Compound; Space group; Case; Theory; Remark; Isotropic ⁸⁷Sr hyperfine coupling a [MHz]; Axial ⁸⁷Sr hyperfine coupling b (A∥ = a + 2b) [MHz]
tetragonal SrTiO3; I4/mcm; substitutional silver impurity at the titanium site (Ag_Ti), charge 0, spin 1/2, about C1 symmetry, nucleus: Sr with 12 O at 2.57 to 2.95 Å, 3.39 Å from the atom with the most spin, mean of 2 alike; DD-PBE0 on HSE06 geometries; "this charge is never the stable one; some of the distortion may be the host's own; the isotropic part lacks core polarization"; 0.73; -0.02